According to PBEsol+DMFT, hexagonal HgCoZr (P-62m) has a theoretical band gap of 0.00 eV.

At the DFT-PBEsol level, a film with its surfaces parallel to the (100) planes of Al2GaAuLa (approximately 9 Å in thickness, {100}-oriented in the parent tetragonal frame, indium in place of the outermost aluminum) shows a work function of 4.08 eV.